1. BiP2RbZn4 (R-3m): PBEsol density of states within about 0.2 eV of the Fermi level 0.176 states/eV per atom
2. dizirconium carbide (Zr2C) (P-3m1): r²SCAN density of states within about 0.2 eV of the Fermi level 0.609 states/eV per atom, mean Fermi velocity 3.282 10⁵ m/s
3. Pt3V2 (I4/mmm): LDA density of states within about 0.2 eV of the Fermi level 0.677 states/eV per atom
4. AgCu2I4 (P-42m): HSE06 (remark: doubtful: the k-mesh, or the interpolation on it, may be too coarse) density of states within about 0.2 eV of the Fermi level 0.746 states/eV per atom